DFT results

Hf5C2N3(110) (space group I4/mmm, tetragonal), d_slab = 6.8 Å
functional: PBEsol
workfunction: 2.74 eV